First-principles data

NbB2 in P6/mmm, H trapped at a vacancy of Nb, H next to 1 B, including the vacancy's formation, H taken from H2 gas, removed Nb referred to the pure element by RPBE on rescaled r²SCAN geometries (remark: not checked against measurements; the real crystal is probably full of vacancies, unlike this ideal one) -> solution energy without ZPE correction 2.67 eV, solution energy including r2SCAN zero-point energy 2.74 eV
AlSc in Pm-3m, substitutional iron on the aluminum site (FeAl), rich limits set by the pure elements or spontaneous vacancies, ignoring other compounds by RPBE on r²SCAN geometries (remark: not checked against measurements) -> solution energy of Fe under Sc-rich conditions, relative to bulk Fe -0.45 eV, solution energy of Fe under Al-rich conditions, relative to bulk Fe 0.41 eV
TaSi2 in P6222, C trapped at a vacancy of Ta, C next to 4 Si, including the vacancy's formation, C taken from CH4 with release of H2, removed Ta referred to the pure element by PBEsol on rescaled r²SCAN geometries (remark: not checked against measurements) -> solution energy without ZPE correction 7.01 eV, solution energy including r2SCAN zero-point energy 6.47 eV
Al2Cu in I4/mcm, substitutional osmium on the aluminum site (OsAl), rich limits set by the pure elements or spontaneous vacancies, ignoring other compounds by PBEsol on r²SCAN geometries (remark: not checked against measurements) -> solution energy of Os under Cu-rich conditions, relative to bulk Os 0.57 eV, solution energy of Os under Al-rich conditions, relative to bulk Os 0.83 eV
WC in P-6m2, Zn on C's site by RPBE on r²SCAN geometries (remark: not checked against measurements) -> dissolution energy of Zn with bulk Zn and diamond as reference states 6.76 eV
added W atom in a-Ru50Ti50, relaxed from the largest voids, mean over sites by RPBE on r²SCAN geometries (remark: not checked against measurements; a learned potential made the glass) -> solution energy relative to bulk W 0.92 eV, saddle-point solution energy of the lowest-barrier hop vs. bulk W 1.94 eV
Zr2Al2O7 with an amorphous structure, one N2 molecule, at one cell's lowest site, centred 1.81 Å from the nearest atom of the undisturbed glass, closest contact N to O 2.40 Å by r²SCAN+rVV10 (remark: not checked against measurements; a learned potential made the glass; bonds of the glass change; for the intact gas, which may also react with the glass) -> energy of solution from the gas phase (negative if energetically favourable) 0.92 eV, change in zero-point energy on dissolution 0.07 eV
Au in Fm-3m, Cl trapped at a vacancy, Cl next to 12 Au, including the vacancy's formation, Cl taken from HCl with release of H2 by r²SCAN (remark: not checked against measurements) -> solution energy without ZPE correction 1.94 eV, dissolution energy including zero-point vibrational energy 1.92 eV